First-principles data

Formula & Space group & Functional & Result \\
\hline
Pd2Fe & P-3m1 & DFT-r2SCAN & formation enthalpy -0.1 eV atom⁻¹ \\
Mg3Se2S & P6_3/mmc & DFT-HSE06 & theoretical bandgap 3.6 eV \\
PbBe4TiO7 & F-43m & an optimally tuned hybrid (PBE-based, with a spin-orbit correction) & theoretical smallest vertical gap minus fundamental gap at the optimally tuned hybrid level 0.05 eV \\
ZrAs2O7 & P2_1 & DD-r2SCANH with spin-orbit coupling & minimum direct energy gap less the fundamental gap with the dielectric-dependent hybrid DD-r²SCANH 0.10 eV \\